- Sr2MnMgO2Se2 [Cm, no. 8]: r²SCAN (remark: doubtful) hole effective mass m_h* harmonically averaged over directions 1.184 m₀
- BaZn2AlGe [Fmm2, no. 42]: GGA-PBEsol DOS within ~0.4 eV of E_F 0.325 states/eV per atom
- Bi2Ga2STe5 [R3m, no. 160]: r2SCAN+rVV10 volume per atom 29.6 Å3/atom
- K2Ga2S3Te [P3m1, no. 156], at 1 GPa: rVV10 lowest zone-center optical phonon frequency (negative if imaginary) -491.6 cm^-1
- Ca2LaNbO6 [C2/m, no. 12]: vdW-DF2 calculated energy band gap 2.77 eV
- HgCl2 [P3m1, no. 156]: rVV10 calculated energy band gap 1.68 eV; vs expt.: HgCl2 (Pnma): band gap = 4.4 eV
- Cs2CaCl2I2 [I4/mmm, no. 139], under uniaxial strain of +3% in the [100] direction, other dimensions fixed: r2SCAN+D3(BJ)-ATM+SOC energy difference ΔE with respect to the unstrained lattice 4.142 meV atom⁻¹, uniaxial stress (+ tensile, − compressive) 1.035 GPa
- ordered In0.6Al0.4N [R3m, no. 160]: r²SCAN mass per unit volume 5.773 g/cc, mean nearest-neighbour distance 2.005 Å, a 3.349 Å, cell parameter along the c axis 41.63 Å, mean distance between the nitrogen site and the 4 closest atoms 2.064 Å
- MgNb2O6 [C2/m, no. 12]: r²SCAN transverse elastic wave velocity in the polycrystal 3.323 km/s, Θ_D (elastic) 478.1 K
- GaAsSiTe [P3m1, no. 156]: r2SCAN+D3(BJ) mass per unit volume 4.763 g/cc, mean nearest-neighbour distance 2.448 Å, a 3.859 Å, cell parameter along the c axis 8.119 Å, mean distance between the tellurium site and the 3 closest atoms 2.600 Å
- Si2SeS3 [P-3m1]: rVV10 formation energy per atom -0.51 eV atom⁻¹
- MgPbPAs [I212121]: HSEsol calculated minimum direct band gap 0.696 eV
- MnRh2Al3 [P4/mmm, no. 123], (001)-plane biaxial strain: -0.75%: GGA-PBEsol volume per atom 12.8 Å3/atom
- BaPtAuGe2 [I-4m2, no. 119]: PET-OMAD-S (machine-learned potential) volume per atom 21.5 Å3/atom
- BaLa2Cu [P4mm, no. 99], constrained to the BaLa2Ag lattice: r2SCAN+SOC DOS within ~0.2 eV of E_F 1.351 states/eV per atom, average Fermi velocity 2.631 10⁵ m/s
- Ag5Zn [Pmmm, no. 47]: r²SCAN volume per atom 16.8 Å3/atom
- GaAlB2Sb4 [Cm, no. 8]: rVV10 (remark: doubtful: the gap is so narrow that the bands may be crossed or inverted) calculated energy band gap 0.11 eV
- ZrWNb2 [Fm-3m, no. 225]: MACE-MPA-0 (machine-learned potential) volume per atom 18.5 Å3/atom
- MgHg4Se4Te [I-4m2, no. 119], (001)-plane biaxial strain: +3.6%: GGA-PBEsol (remark: without LO-TO splitting) highest Γ-point phonon frequency 267 cm^-1
- Ta2Li [P2_1/m, no. 11]: GGA-PBEsol K_0 80 GPa
- WMoRu4Cu2 [Amm2, no. 38]: GGA-PBEsol ρ(300 K) 42.0 uOhm cm
- WC-type TaC: HSE formation energy per atom -0.26 eV atom⁻¹; vs expt.: TaC (cubic, Fm-3m): formation enthalpy = -0.7395 eV/atom (298 K)
- YTlGeI6 [P312, no. 149]: GGA-PBEsol K_0 15 GPa
- LiScPtSi [F-43m], +2% biaxial strain in the (001) plane, other dimensions held: WC energy difference ΔE with respect to the unstrained lattice 9.678 meV atom⁻¹, mean in-plane stress σ_∥ (positive = tensile) 5.205 GPa